First-principles data

NaAlH4 in I41/a, holes
functional: HSE06+SOC
Seebeck coefficient at 600 K (doping 1e+18 per cm³): 818 μV/K
Seebeck coefficient at 600 K (doping 1e+19 per cm³): 620 μV/K
Seebeck coefficient at 600 K (doping 1e+20 per cm³): 422 μV/K
Seebeck coefficient at 600 K (doping 1e+21 per cm³): 224 μV/K

orthorhombic Ge(PO4)F in Pnma, positive charge carriers (holes)
functional: r2SCAN+SOC
Seebeck coefficient at 600 K (doping 1e+18 per cm³): 797 μV/K
Seebeck coefficient at 600 K (doping 1e+19 per cm³): 598 μV/K
Seebeck coefficient at 600 K (doping 1e+20 per cm³): 400 μV/K
Seebeck coefficient at 600 K (doping 1e+21 per cm³): 200 μV/K

hexagonal LaTeF in P6_3/mmc, n-type conduction
functional: HSE06+SOC
Seebeck coefficient at 600 K (doping 1e+18 per cm³): -426 μV/K
Seebeck coefficient at 600 K (doping 1e+19 per cm³): -234 μV/K
Seebeck coefficient at 600 K (doping 1e+20 per cm³): -85 μV/K

tetragonal Sr3Cu2Sc2O5S2 in I4/mmm, n-type conduction
functional: r2SCAN+SOC
Seebeck coefficient at 600 K (doping 1e+18 per cm³): -475 μV/K
Seebeck coefficient at 600 K (doping 1e+19 per cm³): -281 μV/K
Seebeck coefficient at 600 K (doping 1e+20 per cm³): -115 μV/K
Seebeck coefficient at 600 K (doping 1e+21 per cm³): -57 μV/K

orthorhombic MgZn3O4 in Pmn2_1, n-type conduction
functional: HSE06+SOC
Seebeck coefficient at 600 K (doping 1e+18 per cm³): -425 μV/K
Seebeck coefficient at 600 K (doping 1e+19 per cm³): -233 μV/K
Seebeck coefficient at 600 K (doping 1e+20 per cm³): -81 μV/K

orthorhombic YSeS in Immm, n-type conduction
functional: HSE06+SOC
Seebeck coefficient at 600 K (doping 1e+18 per cm³): -660 μV/K
Seebeck coefficient at 600 K (doping 1e+19 per cm³): -462 μV/K
Seebeck coefficient at 600 K (doping 1e+20 per cm³): -265 μV/K
Seebeck coefficient at 600 K (doping 1e+21 per cm³): -76 μV/K

hexagonal LiHoGe in P-62m, n-type conduction
functional: HSE06 hybrid DFT
Seebeck coefficient at 600 K (doping 1e+18 per cm³): -32 μV/K
Seebeck coefficient at 600 K (doping 1e+19 per cm³): -36 μV/K
Seebeck coefficient at 600 K (doping 1e+20 per cm³): -56 μV/K
Seebeck coefficient at 600 K (doping 1e+21 per cm³): -23 μV/K

Ca2AgTaO6 in P21/m, holes
functional: r2SCAN+SOC
remark: The undoped crystal's own electrons and holes change the coefficient by 10 μV/K or more up to 10¹⁸ per cm³ at 600 K and up to 10¹⁹ at 900 K, and the second set's often at heavier doping and lower temperature too. Those values, of which some even have their sign reversed, hang on the gap, and on giving electrons and holes the same relaxation time. r2SCAN usually makes a gap too narrow. HSE06 gives these bands a gap of 1.67 eV
Seebeck coefficient at 600 K (doping 1e+18 per cm³): 736 μV/K
Seebeck coefficient at 600 K (doping 1e+19 per cm³): 586 μV/K
Seebeck coefficient at 600 K (doping 1e+20 per cm³): 389 μV/K
Seebeck coefficient at 600 K (doping 1e+21 per cm³): 195 μV/K

Ag2SnTeSe2 in Cmc21, holes
functional: HSE06+SOC
Seebeck coefficient at 600 K (doping 1e+18 per cm³): 565 μV/K
Seebeck coefficient at 600 K (doping 1e+19 per cm³): 375 μV/K
Seebeck coefficient at 600 K (doping 1e+20 per cm³): 197 μV/K
Seebeck coefficient at 600 K (doping 1e+21 per cm³): 77 μV/K

NaNiIO6 in P312, holes
functional: r2SCAN+SOC
remark: The holes are so heavy that they may hop rather than move in bands, which the calculation assumes
Seebeck coefficient at 600 K (doping 1e+18 per cm³): 831 μV/K
Seebeck coefficient at 600 K (doping 1e+19 per cm³): 633 μV/K
Seebeck coefficient at 600 K (doping 1e+20 per cm³): 435 μV/K
Seebeck coefficient at 600 K (doping 1e+21 per cm³): 242 μV/K

In2Se2S in C2/m, electrons
functional: HSE06+SOC
Seebeck coefficient at 600 K (doping 1e+18 per cm³): -369 μV/K
Seebeck coefficient at 600 K (doping 1e+19 per cm³): -191 μV/K
Seebeck coefficient at 600 K (doping 1e+20 per cm³): -114 μV/K

cubic PtIn8O8 in Fm-3m, n-type conduction
functional: HSE06+SOC
Seebeck coefficient at 600 K (doping 1e+18 per cm³): -350 μV/K
Seebeck coefficient at 600 K (doping 1e+19 per cm³): -167 μV/K
Seebeck coefficient at 600 K (doping 1e+20 per cm³): -52 μV/K

tetragonal SiTe2 in I-42d, n-type conduction
functional: r2SCAN+SOC
remark: The undoped crystal's own electrons and holes change the coefficient by 10 μV/K or more up to 10¹⁸ per cm³ at 900 K, and the second set's often at heavier doping and lower temperature too. Those values hang on the gap, and on giving electrons and holes the same relaxation time. r2SCAN usually makes a gap too narrow. HSE06 gives these bands a gap of 1.35 eV
Seebeck coefficient at 600 K (doping 1e+18 per cm³): -557 μV/K
Seebeck coefficient at 600 K (doping 1e+19 per cm³): -361 μV/K
Seebeck coefficient at 600 K (doping 1e+20 per cm³): -177 μV/K
Seebeck coefficient at 600 K (doping 1e+21 per cm³): -53 μV/K

orthorhombic Ta2O5 in Pbam, positive charge carriers (holes)
functional: HSE06+SOC
remark: The holes are so heavy that they may hop rather than move in bands, which the calculation assumes
Seebeck coefficient at 600 K (doping 1e+18 per cm³): 793 μV/K
Seebeck coefficient at 600 K (doping 1e+19 per cm³): 594 μV/K
Seebeck coefficient at 600 K (doping 1e+20 per cm³): 396 μV/K
Seebeck coefficient at 600 K (doping 1e+21 per cm³): 202 μV/K

Zn2GeO4 in R-3, holes
functional: HSE06+SOC
Seebeck coefficient at 600 K (doping 1e+18 per cm³): 813 μV/K
Seebeck coefficient at 600 K (doping 1e+19 per cm³): 614 μV/K
Seebeck coefficient at 600 K (doping 1e+20 per cm³): 416 μV/K
Seebeck coefficient at 600 K (doping 1e+21 per cm³): 216 μV/K

orthorhombic Cs2S2 in Immm, positive charge carriers (holes)
functional: r2SCAN+SOC
Seebeck coefficient at 600 K (doping 1e+18 per cm³): 655 μV/K
Seebeck coefficient at 600 K (doping 1e+19 per cm³): 457 μV/K
Seebeck coefficient at 600 K (doping 1e+20 per cm³): 264 μV/K
Seebeck coefficient at 600 K (doping 1e+21 per cm³): 106 μV/K

hexagonal BaTiS3 in P63/mmc, holes
functional: r2SCAN+SOC
remark: The undoped crystal's own electrons and holes change the coefficient by 10 μV/K or more up to 10²⁰ per cm³ at 300 K, up to 10²⁰ at 600 K and up to 10²¹ at 900 K, and the second set's often at heavier doping and lower temperature too. Those values, of which some even have their sign reversed, hang on the overlap, and on giving electrons and holes the same relaxation time. r2SCAN can close a real gap. HSE06 gives these bands a gap of 0.17 eV
Seebeck coefficient at 600 K (doping 1e+18 per cm³): -12 μV/K
Seebeck coefficient at 600 K (doping 1e+19 per cm³): -5 μV/K
Seebeck coefficient at 600 K (doping 1e+20 per cm³): 57 μV/K
Seebeck coefficient at 600 K (doping 1e+21 per cm³): 133 μV/K

orthorhombic SrAg2SnSe4 in I222, n-type conduction
functional: HSE06+SOC
Seebeck coefficient at 600 K (doping 1e+18 per cm³): -413 μV/K
Seebeck coefficient at 600 K (doping 1e+19 per cm³): -224 μV/K
Seebeck coefficient at 600 K (doping 1e+20 per cm³): -85 μV/K

monoclinic Lu2Zr2O7 in C2/m, n-type conduction
functional: HSE06+SOC
Seebeck coefficient at 600 K (doping 1e+18 per cm³): -492 μV/K
Seebeck coefficient at 600 K (doping 1e+19 per cm³): -297 μV/K
Seebeck coefficient at 600 K (doping 1e+20 per cm³): -123 μV/K

CaZn3O4 in Amm2, electrons
functional: r2SCAN+SOC
Seebeck coefficient at 600 K (doping 1e+18 per cm³): -411 μV/K
Seebeck coefficient at 600 K (doping 1e+19 per cm³): -221 μV/K
Seebeck coefficient at 600 K (doping 1e+20 per cm³): -76 μV/K

monoclinic Bi2Te2S in P2_1/m, n-type conduction
functional: HSE06+SOC
Seebeck coefficient at 600 K (doping 1e+18 per cm³): -199 μV/K
Seebeck coefficient at 600 K (doping 1e+19 per cm³): -224 μV/K
Seebeck coefficient at 600 K (doping 1e+20 per cm³): -178 μV/K
Seebeck coefficient at 600 K (doping 1e+21 per cm³): -49 μV/K

trigonal YCuSeS in P3m1, n-type conduction
functional: r2SCAN+SOC
Seebeck coefficient at 600 K (doping 1e+18 per cm³): -752 μV/K
Seebeck coefficient at 600 K (doping 1e+19 per cm³): -554 μV/K
Seebeck coefficient at 600 K (doping 1e+20 per cm³): -356 μV/K
Seebeck coefficient at 600 K (doping 1e+21 per cm³): -164 μV/K

tetragonal NaTbO2 in I4_1/amd, n-type conduction
functional: r2SCAN+SOC
Seebeck coefficient at 600 K (doping 1e+18 per cm³): -532 μV/K
Seebeck coefficient at 600 K (doping 1e+19 per cm³): -339 μV/K
Seebeck coefficient at 600 K (doping 1e+20 per cm³): -171 μV/K
Seebeck coefficient at 600 K (doping 1e+21 per cm³): -55 μV/K

tetragonal Cd4TeSeS2 in I-42m, n-type conduction
functional: r2SCAN+SOC
Seebeck coefficient at 600 K (doping 1e+18 per cm³): -319 μV/K
Seebeck coefficient at 600 K (doping 1e+19 per cm³): -144 μV/K
Seebeck coefficient at 600 K (doping 1e+20 per cm³): -47 μV/K

monoclinic Ba2GaSnAs in P2_1/m, n-type conduction
functional: HSE06+SOC
Seebeck coefficient at 600 K (doping 1e+18 per cm³): 48 μV/K
Seebeck coefficient at 600 K (doping 1e+19 per cm³): -147 μV/K
Seebeck coefficient at 600 K (doping 1e+20 per cm³): -229 μV/K
Seebeck coefficient at 600 K (doping 1e+21 per cm³): -69 μV/K

InAsS4 in I-4, electrons
functional: r2SCAN+SOC
Seebeck coefficient at 600 K (doping 1e+18 per cm³): -566 μV/K
Seebeck coefficient at 600 K (doping 1e+19 per cm³): -369 μV/K
Seebeck coefficient at 600 K (doping 1e+20 per cm³): -184 μV/K
Seebeck coefficient at 600 K (doping 1e+21 per cm³): -69 μV/K

triclinic AsOF3 in P1, n-type conduction
functional: HSE06+SOC
Seebeck coefficient at 600 K (doping 1e+18 per cm³): -546 μV/K
Seebeck coefficient at 600 K (doping 1e+19 per cm³): -349 μV/K
Seebeck coefficient at 600 K (doping 1e+20 per cm³): -166 μV/K
Seebeck coefficient at 600 K (doping 1e+21 per cm³): -51 μV/K

LuRh3C in Pm-3m, holes
functional: HSE06+SOC
Seebeck coefficient at 600 K (doping 1e+18 per cm³): -7 μV/K
Seebeck coefficient at 600 K (doping 1e+19 per cm³): -7 μV/K
Seebeck coefficient at 600 K (doping 1e+20 per cm³): 1 μV/K
Seebeck coefficient at 600 K (doping 1e+21 per cm³): 65 μV/K

monoclinic ZnBeSe2 in Cm, n-type conduction
functional: r2SCAN+SOC
Seebeck coefficient at 600 K (doping 1e+18 per cm³): -533 μV/K
Seebeck coefficient at 600 K (doping 1e+19 per cm³): -345 μV/K
Seebeck coefficient at 600 K (doping 1e+20 per cm³): -187 μV/K
Seebeck coefficient at 600 K (doping 1e+21 per cm³): -67 μV/K

triclinic C3H9Li2NO7S in P-1, n-type conduction
functional: HSE06+SOC
remark: The electrons are so heavy that they may hop rather than move in bands, which the calculation assumes
Seebeck coefficient at 600 K (doping 1e+18 per cm³): -732 μV/K
Seebeck coefficient at 600 K (doping 1e+19 per cm³): -534 μV/K
Seebeck coefficient at 600 K (doping 1e+20 per cm³): -334 μV/K
Seebeck coefficient at 600 K (doping 1e+21 per cm³): -125 μV/K

beta-PtO2 in Pnnm, electrons
functional: HSE06+SOC
Seebeck coefficient at 600 K (doping 1e+18 per cm³): -802 μV/K
Seebeck coefficient at 600 K (doping 1e+19 per cm³): -603 μV/K
Seebeck coefficient at 600 K (doping 1e+20 per cm³): -405 μV/K
Seebeck coefficient at 600 K (doping 1e+21 per cm³): -209 μV/K

tetragonal Ruddlesden-Popper Sr3Hf2O7 in I4/mmm, positive charge carriers (holes)
functional: HSE06+SOC
Seebeck coefficient at 600 K (doping 1e+18 per cm³): 743 μV/K
Seebeck coefficient at 600 K (doping 1e+19 per cm³): 545 μV/K
Seebeck coefficient at 600 K (doping 1e+20 per cm³): 350 μV/K
Seebeck coefficient at 600 K (doping 1e+21 per cm³): 180 μV/K